Formula & Symmetry & Theory & Result & experiment \\
\hline
Mg4PbBi & P4/mmm & r²SCAN & calculated E$_g$ 0.00 eV & - \\
V$_8$W$_5$Os$_7$ & No. 123 & r²SCAN & E$_f$ -0.20 eV/atom & - \\
PtTiS2 & R-3m & r²SCAN & calculated E$_g$ 0.00 eV & - \\
SrCaSn & No. 216 & r2SCAN with spin-orbit coupling & VBM spin splitting (r2SCAN) 1 meV; Rashba parameter at the VBM (r2SCAN) 0.11 eV Å; conduction-band-edge spin splitting calculated with r²SCAN 0.000 meV; Rashba parameter at the conduction band minimum (r2SCAN) 0.05 eV Å; fraction of the CBM spin texture along a single axis (r2SCAN) 50 % & - \\
CdCoTc$_2$O$_6$ & No. 26 & r2SCAN+U & net spin moment 0.00 Bohr magnetons per atom & - \\
PSOF7 & P1 & r2SCAN+D4 & calculated E$_g$ 6.24 eV & - \\
Zn$_2$(PO$_4$)(OH) & No. 2 & GGA-PBE & net spin moment 0.00 Bohr magnetons per atom & - \\
Hf$_3$Ni$_2$Si$_3$ & No. 63 & r²SCAN & density ρ 10.16 g/cm^3; signed distance to the hull of all other phases (positive above) -6 meV per atom; E$_{coh}$ 6.20 eV/atom; total density of states (TDOS) at E$_F$ 0.40 per eV per atom & density = 9.97 g/cm³ (orthorhombic, X-ray density, X-ray diffraction) \\
Ca$_3$Hg & No. 62 & GGA-PBE & average volume per atom 35.6 A^3/atom & - \\
In$_3$Hf$_4$Ta$_3$O$_{20}$ & No. 4 & r2SCANh & calculated minimum vertical gap between the valence and conduction bands 4.45 eV; density ρ 9.32 g/cm^3; signed distance to the hull of all other phases (positive above) 47 meV per atom & - \\
K2NiAs2 & Cmcm & r²SCAN & net spin moment 0.10 Bohr magnetons per atom & - \\
PtCrO$_4$ & No. 10 & r²SCAN & average volume per atom 10.1 A^3/atom & - \\